| Crystal | Symmetry | System | Method | Remark | Result |
|---|---|---|---|---|---|
| HfPdSi | Pnma | Sn substituting for Si, 1 in 8 | GGA-PBEsol | - | energy of substitution 1.50 eV |
| Si3GeN4O2 | P1 | - | WC | doubtful | m_h* (harmonic average over directions) 2.806 m_e |